First-principles data

According to ωB97M-V//ωB97X-D3(BJ), dissociative electron ionisation of an isolated CF₃CHFCF₃ molecule giving neutral CF₃CHFCF₂, F⁺ and 2 outgoing electrons (parent molecule: 1,1,1,2,3,3,3-heptafluoropropane) has a thermochemical onset at 0 K of 22.75 eV.
According to PBE0-D3(BJ)//ωB97X-D3(BJ), dissociative ionization of gas-phase AlHCl by electron impact to give AlCl⁺ + H + 2e⁻ (remark: not checked against measurements) has a thermochemical onset at 0 K of 10.68 eV.
At the PBE0-D3(BJ)//ωB97X-D3(BJ) level, B–H bond cleavage on electron attachment to gas-phase BH giving H⁻ and neutral B (remark: not checked against measurements) shows a thermochemical onset at 0 K of 2.76 eV.
According to CCSD(T)//ωB97X-D3(BJ), the gas-phase DEA reaction GaCl₂(NSi₂H₆) + e⁻ → GaCl(NSi₂H₆) + Cl⁻ (remark: not checked against measurements) has a thermochemical onset at 0 K of 0.78 eV.